Cs2PdF3Cl (Amm2) / PET-MAD-S 1.6 (machine-learned potential) / volume per atom: 25.9 Å³ per atom